GaP [F-43m], Cu on Ga's site at the P core of the 30° Shockley partial, Burgers vector 1/6⟨112⟩, line along ⟨110⟩, glide plane (111), core structure: glide set, with its core atoms paired along the line, one defect per 15.4 Å of line
functional: HSE06 on r2SCAN geometries
remark: not checked against measurements; includes the potential of a charged line, which depends on the cell
charge transition level ε(-1/-2) at the dislocation core, relative to the bulk VBM: 1.02 eV

GaAs [F-43m, #216], substitutional Fe on the Ga site at the Ga core of the undissociated 60° dislocation, Burgers vector 1/2⟨110⟩, line along ⟨110⟩, glide plane (111), core structure: glide set, with a 5/7 ring and a single period, one defect per 16.0 Å of line
functional: HSE06 on r2SCAN geometries
remark: not checked against measurements; includes the potential of a charged line, which depends on the cell
charge transition level ε(+1/-1) at the dislocation core, relative to the bulk VBM: 0.27 eV

AlP [F-43m, #216], Cd substituting for Al at the Al core of a 30° Shockley partial, Burgers vector 1/6⟨112⟩, line along ⟨110⟩, glide plane (111), core structure: glide set, with its core atoms paired along the line, one defect per 15.5 Å of line
functional: HSE06 on r2SCAN geometries
remark: not checked against measurements; includes the potential of a charged line, which depends on the cell
charge transition level ε(+1/-1) at the dislocation core, relative to the bulk VBM: 1.80 eV

AlAs [F-43m, #216], Zn substituting for Al at the Al core of a 90° Shockley partial, Burgers vector 1/6⟨112⟩, line along ⟨110⟩, glide plane (111), core structure: glide set, with the double-period reconstruction, one defect per 16.1 Å of line
functional: r2SCAN meta-GGA
remark: not checked against measurements
0/-1 charge-state transition energy in the bulk crystal, away from the dislocation, referenced to the bulk valence band edge: 0.10 eV

SiC [P63mc, #186], N interstitial at the Si-core 90° basal Shockley partial dislocation, 4H polytype, Burgers vector 1/3⟨1-100⟩, line along ⟨11-20⟩, glide plane (0001), core structure: glide set, with the double-period reconstruction, one defect per 12.3 Å of line
functional: HSE06 on r2SCAN geometries
remark: not checked against measurements
0/-1 charge-state transition energy in the bulk crystal, away from the dislocation, referenced to the bulk valence band edge: 1.99 eV

AlN [P63mc, #186], Al-site Ga at a full basal ⟨a⟩ screw dislocation, Burgers vector 1/3⟨11-20⟩, line along ⟨11-20⟩, core structure: shuffle set, in the middle of a six-membered ring, one defect per 12.4 Å of line
functional: r2SCAN meta-GGA
remark: not checked against measurements
charge transition level ε(0/-2) at the dislocation core, relative to the bulk VBM: 4.10 eV